gaseous VBr2, name: vanadium dibromide / ωB97M-V//ωB97X-D3(BJ) / V 3d character of the orbital vacated on vertical ionization 64 % / V 4s character of the orbital vacated on vertical ionization 24 % / Br 4p character of the orbital vacated on vertical ionization 10 % / r.m.s. radius of the orbital that loses an electron on vertical ionisation 1.4 angstrom
gas-phase reaction Mo2Br8 → 2 MoBr4 / r²SCAN-D4//PBE0-D3(BJ) (remark: not checked against measurements; a ground state's spin is unsure) / enthalpy of dissociation at 298 K 29.1 kJ mol⁻¹
4H-SiC (P63mc) with a substitutional In concentration of 1.3×10²¹/cm³ (2.78% of C lattice sites), periodic array of neutral dopants, site beside 4 Si (hexagonal), at the undoped r2SCAN lattice, site symmetry 3m, no spin-orbit coupling / HSE06 on r²SCAN geometries (remark: not checked against measurements; another form is close in energy, and other methods may prefer it) / band velocity relative to the undoped band's (corrected for the array's band folding, valence band, at the level that one hole per dopant would reach) 0.91 / retained spectral weight of the unfolded valence band at the energy corresponding to one hole per dopant 77 % / share of the band on In (valence band, at the level that one hole per dopant would reach) 0.4 % / share of the band on the replaced atom before doping (valence band, at the level that one hole per dopant would reach) 2.1 %
the reaction CuCl* → Cu* + Cl* on Al-terminated θ-CuAl2(001) precovered with 6.8 CH3 per nm², 1.46 nm² cell / optB88-vdW//rev-vdW-DF2 (remark: the same calculation in rev-vdW-DF2 missed its lab check on clean surfaces' barriers; the surface itself rearranges; the layer rearranges into a higher form than its reference, and a lower one may exist; an adsorbed state may be short-lived; the saddle has no imaginary mode on a rigid slab) / intrinsic activation energy of the surface step, from the adsorbed reactant 0.51 eV
Ag_2 on the (101) surface of α-cristobalite SiO<sub>2</sub> bearing 4.9 F atoms per nm², lowest heaped or upright form / r²SCAN+rVV10 / shortest Ag-Ag distance in the cluster 2.52 angstrom / closest contact with a surface O atom 2.63 angstrom / Σq_Bader over the cluster atoms 0.08 e / Σm_Hirshfeld over the cluster atoms (spin only) 0.0 Bohr magnetons / cluster–substrate binding energy excluding the relaxation of the detached cluster (positive = bound) 0.47 eV
gas-phase reaction Al(N(CH3)2)2(Me-amd) → Al(N(CH3)2)(Me-amd) + N(CH3)2, Me-amd: N,N'-dimethylacetamidinate / a collision-limit estimate on r²SCAN-D4//PBE0-D3(BJ) with Lindemann falloff (remark: not checked against measurements) / log10(k<sub>max</sub> / s⁻¹) at 300 °C in 100 Pa N<sub>2</sub>, with k<sub>max</sub> an upper bound on the rate constant -12.5
rutile TiO<sub>2</sub> with 1 Ti replaced by Si in a supercell of 8 formula units, (110) film at -2% biaxial strain, space group C2/m / r²SCAN+rVV10 (remark: not checked against measurements; for one orientation of the dopants) / effective coordination number (ECoN) of Si 6 / maximum deviation of silicon from its ideal crystallographic position 0.00 angstrom / maximum deviation of oxygen from its ideal crystallographic position 0.16 angstrom
gas-phase dissociative ionization e⁻ + AsH2(NMe2) → AsH2⁺ + NMe2 + 2 e⁻ / CCSD(T)//ωB97X-D3(BJ) (remark: not checked against measurements) / reaction threshold energy from thermochemistry at 0 K 11.65 eV
gas-phase dissociative electron attachment e⁻ + MoCl(OEt) → MoCl⁻ + OEt / r²SCAN-D4//ωB97X-D3(BJ) (remark: not checked against measurements; a ground state's spin is unsure; a structure keeps a stray imaginary mode) / reaction threshold energy from thermochemistry at 0 K 2.28 eV
gaseous IrCp(OH2), name: aqua(cyclopentadienyl)iridium / B2GP-PLYP-D3(BJ)//ωB97X-D3(BJ) (remark: a ground state's spin is unsure) / S–T gap E<sub>singlet</sub> − E<sub>triplet</sub> (without ZPVE) -0.04 eV
hexagonal tantalum nitride (No. 187) / PBEsol + non-self-consistent spin-orbit coupling on rescaled r²SCAN geometries / bulk N(E<sub>F</sub>) 0.0251 states/(eV atom)
hcp-Ru STGB (11-24)[1-100] with W solute, one solute atom per 0.65 nm² / DFT (r2SCAN) (remark: not checked against measurements; the host has moments that may be an artifact) / surface segregation energy from a substitutional site in bulk Ru, solute at its most stable site on either fracture surface (negative if bound) -0.23 eV
gas-phase reaction SiF3(NEt2) → SiF3 + NEt2 / PBE0-D3(BJ) (remark: not checked against measurements) / BDE at 298 K 416.5 kJ mol⁻¹ / reaction entropy ΔS<sub>r</sub> (298 K, 1 bar) 180 J/(mol K)
a-HfO<sub>2</sub> with 6.7 F/nm², ligand transfer F* + AlH(CH3)2 → H* + AlF(CH3)2, which hands H to a top Hf atom (originally bonded to 5 F and 1 O), 1.19 nm² cell / transition-state theory on rev-vdW-DF2//r²SCAN+rVV10 (remark: r2SCAN+rVV10 missed its lab check on barriers; a higher saddle may lie on the way; a lower path may exist; one patch of a glass that a learned potential made; the barrier may be largely the molecule's release from another site; the products lie above the transition state; the surface is metastable, as it has a lower form) / log10 of the reaction rate per free site (s⁻¹) from the gas at 1 Torr and 350 °C 1.4 / log10 of the surface reaction rate constant in s⁻¹ at 150 °C, from the adsorbed state -3.1 / log10 of the surface reaction rate constant in s⁻¹ at 250 °C, from the adsorbed state -0.2 / log10 of the surface reaction rate constant in s⁻¹ at 350 °C, from the adsorbed state 1.8
the aqueous cleavage of the Sc-O bond of Sc(OH)F(H2O)-OSc(OH)2(H2O) (a cluster model of Sc2O3) by acid hydrolysis with H3O⁺, 3 further explicit waters, etchant at 1 mol/L, hydrolysis / LC-ωPBE-D3(BJ)/SMD//B3LYP-D4 (remark: this method missed its lab check; the metal has fewer neighbors than in many solids, so may react far more easily than its film; the metal may hold too few waters; ωB97M-V's barriers on metals are below measured ones; forms with a further bridge, which can be much lower, were left out) / Gibbs free energy of activation ΔG‡ at 25 °C for the greatest climb from the reactants or any previously reached minimum 57.7 kJ mol⁻¹ / log10(k<sub>Eyring</sub>/s⁻¹) per bond at 25 °C with 1 mol/L etchant 2.7
Cu<sub>2</sub>O(100) surface bearing 5.6 bridging OH groups per nm², representing the native oxide of copper, bis(ethylcyclopentadienyl)ruthenium adsorbed on a full inhibitor layer of butanethiol (bound by BuSH + OH* → C4H9S* + H2O; 5.6 per nm²), 1.43 nm² cell, gas at 10 Pa / transition-state theory on HSE06-D3(BJ)//r²SCAN+rVV10 (remark: not checked against measurements; crowded by its periodic images; with estimated vibrations) / log10 of the equilibrium fractional coverage by the intact molecule at 250 °C, ignoring reactions -10.0
Si(100)-(2×1), with one OH and one H on each dimer, and every OH on the same side of the row, band of the Si-O stretch of O bonded to Mo and Si (mixed with the Mo-O stretch of O bonded to Mo and Si; bend of OH bonded to Si; one mode per cell) at the reacting site after the step O-H* + MoO2Cl2 → O-MoO2Cl* + HCl, 1.2 nm² cell / DFT (PBEsol) (remark: the product may have lower forms) / mean internuclear distance r of the bonds taking part in the stretch 1.692 angstrom
otherwise clean (10-10)-oriented GaN surface, reaction NH2* → NH* + H* (decomposition of an adsorbed fragment; the group's H moves to a surface N atom that is three or more bonds from its site, and its N atom bonds to a surface Ga atom that is two bonds from its site) at two bonded surface atoms (Ga-NH2 and N-H), 1.32 nm² cell / ωB97M-V//r²SCAN+rVV10 (remark: not checked against measurements) / reaction energy (negative = exothermic) 0.36 eV
bare Mo(110) slab, reaction SiH3(NiPr2) → SiH2(NiPr2)* + H* (SiH3(NiPr2) = (diisopropylamino)silane) at a full inhibitor layer of aniline (bound by aniline → C6H6N* + ½ H2; 2.6 per nm²), 1.54 nm² cell, gas at 10 Pa / transition-state theory on r²SCAN+rVV10 (remark: not checked against measurements; with estimated vibrations) / Arrhenius activation energy E<sub>a</sub> with the adsorbed state as initial state, T = 250 °C 1.41 eV / log10 of the pre-exponential factor for the reaction from the adsorbed state in s⁻¹ at 250 °C 12.0 / decadic logarithm of the rate coefficient in s⁻¹ for reaction out of the adsorbed state at 250 °C -1.6 / log10 of the reactive sticking coefficient at 250 °C -14.6
gaseous InCl(AsH3), name: (arsine)chloroindium / B2GP-PLYP-D3(BJ)//ωB97X-D3(BJ) (remark: not checked against measurements) / vertical ionization potential 8.95 eV / adiabatic ionization potential 8.36 eV / EA (vertical) 0.28 eV / adiabatic electron affinity (AEA) 0.40 eV / first VDE of the corresponding monoanion 0.50 eV
the gas-phase ion-pair formation e⁻ + CH2ClCH2Cl → CH2ClCHCl⁺ + H⁻ + e⁻, parent molecule: 1,2-dichloroethane / ωB97M-V//ωB97X-D3(BJ) (remark: not checked against measurements) / reaction threshold energy from thermochemistry at 0 K 11.44 eV
gaseous Ta(SH)3⁺, doublet, cation of: tris(sulfanyl)tantalum / ωB97X-D3(BJ) / centre-to-ligand Ta–S distance 2.289 angstrom / angle between two Ta–S bonds 120 degrees
C15 Al<sub>2</sub>Y, averaged over orientations, single crystal with fully diffuse surfaces / r²SCAN + a Boltzmann size-effect model (remark: not checked against measurements; its bulk resistivity comes from a calculation that missed its lab check) / film resistivity ρ at t = 5 nm, T = 295 K 46.6 μΩ·cm / film resistivity ρ at t = 10 nm, T = 295 K 37.4 μΩ·cm / film resistivity ρ at t = 20 nm, T = 295 K 32.6 μΩ·cm / film resistivity ρ at t = 50 nm, T = 295 K 29.8 μΩ·cm
isolated neutral Xe–W diatomic system, lowest electronic state found, positive if the W end is positive / scalar-relativistic r²SCAN / dipole moment μ at an interatomic distance of 0.4 Å 1.02 D / dipole moment μ at an interatomic distance of 0.45 Å 2.67 D / dipole moment μ at an interatomic distance of 0.5 Å 3.28 D / dipole moment μ at an interatomic distance of 0.6 Å -1.60 D / dipole moment μ at an interatomic distance of 0.7 Å -5.88 D / dipole moment μ at an interatomic distance of 0.8 Å -5.37 D